First-principles data

α-cristobalite SiO2(101) surface with 4.9 single silanol groups/nm², reaction Y-O-H* + SiH(NMe2)3 → Y-O-SiH(NMe2)2* + HNMe2 (next cycle's ligand exchange; following O-H* + YCp3 → O-Y(C5H5)2* + CpH and then O-Y(C5H5)2* + H2O → O-Y(C5H5)(OH)* + CpH and then O-Y(C5H5)(OH)* + H2O → O-Y(OH)2* + CpH; the grafted Y is bonded to three O and one OH of the surface), 1.63 nm² cell by r2SCAN+rVV10 (remark: a surface group had already gained or lost an atom, unlike in the equation; the reference surface relaxed to a lower form; the starting fragment isn't quite the equation's) -> length of the newly formed Si–O bond in the product 1.61 Å